* BaZnAl3 (I4mm): PET-OMat-S (machine-learned potential) atomic volume 23.1 Å3/atom
* InGaAl2N4 (R-3m), -3% uniaxial strain along [0001]: GGA-PBEsol strain energy 13.93 meV per atom, uniaxial stress (tension positive) -15.24 GPa
* L12 Pt₃Ti (Pm3̄m, cubic): WC (remark: without LO-TO splitting) top zone-centre optical mode 177 cm⁻¹
* RbCdIrI4Cl2 (C2): BEEF-vdW (remark: doubtful) harmonic average of the effective mass of holes over crystal directions 1.907 m_e
* wurtzite beryllium oxide, +1.2% [11̄00] uniaxial strain: HSE06+BSE binding energy Eb of the lowest-energy direct exciton 0.656 eV, energy of the lowest optically active exciton 8.774 eV, RI at 589 nm (incl. excitons) 1.792 [measured: unstrained BeO (hexagonal, P63mc): refractive index = 1.72 (at 589 nm); unstrained BeO (wurtzite, P63mc): exciton binding energy = 175 meV]
* AgAuIn₂ (P3̄m1, trigonal): HSE atomic volume 22.9 Å3/atom
* YSc4 (I4/mmm): r²SCAN (remark: without LO-TO splitting) top zone-centre optical mode 198 cm⁻¹
* Ni₂Ta₄S₇O₅ (Amm2, orthorhombic): MACE-MPA-0 (machine-learned potential) arithmetic mean of the Voigt and Reuss shear moduli 18.29 GPa, Young's modulus (Voigt–Reuss–Hill average) 48.20 GPa, highest phonon frequency at q = 0 for the cell used in the calculation 836.5 cm⁻¹, Poisson's ratio νH in the Hill approximation 0.317, longitudinal sound speed in the polycrystalline material 3.603 km s⁻¹, shear sound speed (polycrystalline) 1.864 km s⁻¹
* NiSiO3 (R-3), -2.25% uniaxial strain along [0001], other dimensions held: HSE (remark: without LO-TO splitting) top zone-centre optical mode 825 cm⁻¹
* Cs2PdCuCl6 (I4/mmm): HISS atomic volume 26.4 Å3/atom
* Mo5W3 (P4/mmm): r²SCAN+SOC near-Fermi-level density of states (DOS, window half-width ≈ 0.2 eV) 0.458 states/eV per atom
* Pd₃Si₂ (P3̄m1, trigonal): SCAN formation energy -0.54 eV atom⁻¹
* Hf2GaC (R-3m), +1.5% uniaxial strain along [11-20]: GGA-PBEsol atomic volume 16.0 Å3/atom
* Ca₂AuBi (Fm3̄m, cubic): GGA-PBEsol arithmetic mean of the Voigt and Reuss shear moduli 26.01 GPa, Young's modulus (Voigt–Reuss–Hill average) 66.10 GPa, stiffness matrix element C11 93.18 GPa, stiffness matrix element C12 25.52 GPa, stiffness matrix element C44 21.79 GPa, Poisson's ratio νH in the Hill approximation 0.271
* Zr₃GaC (Pm3̄m, cubic): LDA formation energy -0.61 eV atom⁻¹
* Li3RhO4 (Cmmm), -1% biaxial strain in the (010) plane: HSE maximum distance from Li to its first-shell neighbors 2.158 Å, relative change in the (010) interplanar spacing 0.908 %